Crystal, Symmetry, Case, Functional, Remark, Result
CuPt-ordered InGaAs2, R3m, "(11-20) surface, 4.2 Å film", PBE, -, electron affinity 3.66 eV
In6P5Sb, "P1, no. 1", -, PBEsol, -, a-axis lattice constant 4.222 Å; lattice parameter b 8.471 Å; unit-cell edge length c 9.472 Å
Sc2O3, "R-3c, no. 167", "Sn_Sc, with 25% tin", BLYP, "doubtful: the moment doesn't fit the electron count, so bands are partly filled on this k-mesh", total magnetic moment per cell 0.760 μ_B; max. atomic spin moment ms 0.240 μ_B
GaAlN2, P1, "C substituting for N (site 3 of 6), 1 in 12", PBEsol, doubtful: it relaxed to a cell whose proportions differ from the given one's by over 8%, total magnetic moment per cell 0.856 μ_B; max. atomic spin moment ms 0.227 μ_B
Mg2SeS, P4/mmm, -, PBEsol+D3(BJ), doubtful: it includes the strain energy of another functional's geometry, alloy formation enthalpy from the Fm-3m parent compounds MgS and MgSe 22.25 meV/atom
P2-NaCoO2, P63/mmc, "neutral Na vacancy, 32-atom cell", PBEsol, -, total magnetic moment per cell 1 μ_B; max. atomic spin moment ms 0.110 μ_B
InGaAlN3, Cm, "Zn substituting for In (site 2 of 2), 1 in 4", PBE, doubtful, total magnetic moment per cell 0.141 μ_B; max. atomic spin moment ms 0.024 μ_B
L12 MnPt3, Pm-3m, "(111) surface, 11.2 Å film", r²SCAN+rVV10, doubtful: it includes the strain energy of another functional's geometry, specific surface energy 2.14 J m-2
TiIrO4, Cmmm, "(010) surface, 13.1 Å film", PBE, -, ⟨dNN⟩ 1.952 Å; vertical distance between the film's topmost and bottommost nuclei 12.38 Å; shortest interatomic distance 1.819 Å
Pt7Au, Fm-3m, "Ni substituting for Pt (next to 12 Pt), 1 in 28", r2SCAN, doubtful, total magnetic moment per cell 3.338 μ_B
Cu2CdSnO4, "P312, no. 149", "neutral V_O (4-fold site), 24 atoms/cell", PBEsol, doubtful, average DOS within approximately ±0.4 eV of the Fermi level 0.142 states/eV per atom
AlBNP, "P-6m2, no. 187", "Ti_Al, +1.5% biaxial strain in the (0001) plane (indexed on the ordered cell), 12.5% Ti doping", PBE+D3(BJ), doubtful, total magnetic moment per cell 0.257 μ_B; max. atomic spin moment ms 0.013 μ_B